First-principles data

| Compound | Space group | Case | Method | Remark | Result |
|---|---|---|---|---|---|
| GeSi5 | Imm2 | +1% uniaxial strain along [001] | CHGNet 0.3.0 (machine-learned potential) | - | volume 21.0 Å³/atom |
| W6Ag | Fmmm | +0.8% biaxial strain in the (100) plane | GGA-PBEsol | - | lattice constant a 3.134 Å; lattice constant b 4.472 Å; lattice constant c 31.97 Å; density 17.96 g/cm³; mean distance to the nearest neighbour 2.718 Å; shortest distance from Ag to its first shell of neighbours 2.730 Å |
| CrTiC<sub>2</sub> | R-3m, #166 | - | PET-OMat-S (machine-learned potential) | - | elastic constant C44 184.3 GPa |
| Ge<sub>7</sub>C | P3m1, #156 | - | GFN1-xTB (tight binding) | - | lowest optical phonon at the zone centre (negative if imaginary) 39.38 cm⁻¹ |
| NiRu2 | Immm | - | GGA-PBEsol | - | density of states within about 0.2 eV of the Fermi level 0.961 states/eV per atom; mean Fermi velocity 3.808 10⁵ m/s |
| InS | - | sheet, +3.2% in-plane uniaxial strain perpendicular to the shortest lattice vector | GGA-PBEsol | doubtful | hole mass (harmonic mean over directions) 3.410 m_e |
| NiCoSi | P6<sub>3</sub>/mmc, #194 | - | GGA-PBEsol | - | density 7.722 g/cm³; mean distance to the nearest neighbour 2.296 Å; lattice constant a 3.840 Å; lattice constant c 4.907 Å; mean distance from the Co site to its 14 nearest neighbours 2.522 Å |
| Ba<sub>3</sub>GeS<sub>4</sub> | Pm-3m, #221 | - | GGA-PBE | - | volume 30.6 Å³/atom |
| Al<sub>4</sub>GaScN<sub>6</sub> | Cm, #8 | - | PET-OMAD-S+D3(BJ) (machine-learned potential) | - | shear modulus (Hill average) 87.26 GPa; Young's modulus (Hill average) 226.8 GPa; Poisson's ratio (Hill average) 0.299; longitudinal speed of sound in a polycrystal 8.883 km/s; transverse speed of sound in a polycrystal 4.752 km/s; elastic Debye temperature 711.0 K |
| CrW3N4 | R-3m | - | GGA-PBE | - | volume 10.0 Å³/atom |
| HfBaS<sub>3</sub> | P4mm, #99 | - | GGA-PBEsol | - | mean electron mass 0.21 m_e |
| Mo<sub>2</sub>WTaN<sub>4</sub> | P3m1, #156 | -1% axial strain in the [0001] direction | GGA-PBEsol | - | density of states within about 0.2 eV of the Fermi level 0.345 states/eV per atom; energy relative to the unstrained cell 2.406 meV/atom; uniaxial stress, positive in tension -6.964 GPa |